FePtPdNi [Pmmm] by EAM (force field) (remark: without LO-TO splitting) => highest optical phonon frequency at Γ 254 1/cm